Within phonons at Γ and the response to a field (r²SCAN), HgZnTe2 (I-42d) (temperature: 900, bands: hse06, carriers: holes, doping: 19) is found to have a low-frequency dielectric constant used as input to AMSET of 16.4 and an effective polar optical phonon energy of 13 meV.

The (101̄0) surface plane of HfSnO₃ (R3m, rhombohedral) was studied in DFT (r2SCAN), where its surface formation energy equals 1.00 J/m2.

MgBe₇O₈ (P3m1, trigonal) was studied in DFT (r2SCAN), where its volumetric mass density equals 3.06 g/cm^3, its E_hull (compound itself excluded from the hull) equals 105 meV atom⁻¹ and its E_coh equals 6.06 eV per atom.

Within DFT (r2SCAN), PbGeTe2 (R3m) is found to have a theoretical E_gap of 0.98 eV.

Within DFT (PBEsol), Zr₃Nb₂Os₃ (P6₃/mcm, hexagonal) is found to have a formation enthalpy of -0.33 eV per atom.

KZn₂O₂ (I4/mmm, tetragonal) was studied in r²SCAN, from the optical spectrum, where its free-carrier plasma frequency ωp equals 3.16 eV.

Within DFT (r2SCAN), Hf₈ReOs₇ (Pm3̄m, cubic) is found to have a theoretical E_gap of 0.00 eV.

Within r²SCAN+rVV10, Ca2Cu2OI5 (C2/m) is found to have a G-modulus of 9 GPa and a modulus of elasticity of 24 GPa.

Within strained cells' levels (r²SCAN, without spin-orbit coupling), MgSnSb₂ (I4̄2d, tetragonal) (temperature: 600, bands: hse06, carriers: electrons, doping: 19) is found to have a deformation potential constant E1 for electrons of 4.4 eV.

Within DFT (r2SCAN), Mo₂Zn₃Ga (P6₃/mmc, hexagonal) is found to have a magnetic moment per atom of 0.00 μ_B/atom.

Within r²SCAN+rVV10, Ba₃PdO₄ (I4/mmm, tetragonal) is found to have a magnetic moment per atom of 0.00 μ_B/atom.

Within r²SCAN+rVV10, ordered Mg₀.₅Cd₀.₅GeAs₂ (I4̄, tetragonal) is found to have a volume per atom of 24.6 Å3/atom.

Within hybrid DFT (HSE06), SeO₂ (P2₁2₁2₁, orthorhombic) is found to have a theoretical E_gap of 4.81 eV.

Within r²SCAN+rVV10, Fe3RuS8 (R-3) is found to have a magnetic moment per atom of 0.00 μ_B/atom.

ScHfAu₄ (P4/mmm, tetragonal) (spin-orbit: if heavy) was studied in the bands' velocities (r²SCAN, with PBEsol's spin-orbit correction), where its Drude plasma frequency from r2SCAN, SOC-corrected where applicable equals 3.59 eV.

Within SCAN, SrLaTiO₄ (I4mm, tetragonal) is found to have a volumetric mass density of 5.88 g/cm^3 and a Fermi-level density of states of 0.24 per eV per atom.